Simulation summary

SevenNet-l3i5 (machine-learned potential) predicts that the (11-20) surface of WC-type NbN [P-6m2] (4.4 Å film) has a surface energy of 2.84 J m-2. r2SCAN meta-GGA gives a (001)-oriented monoclinic SnZnO$_3$ surface [#12] (11.8 Å slab) a surface energy of 0.79 J m-2. PET-OMat-S (machine-learned potential) predicts that a (110)-oriented D03 W$_3$Ta surface (6.7 Å slab) has a surface energy of 3.08 J m-2. DFT (PBE) gives Ge₄SSeTe₂ (010) [Cm] (8.0 Å film) (remark: doubtful: it includes the strain energy of another functional's geometry) a surface energy of 0.14 J m-2.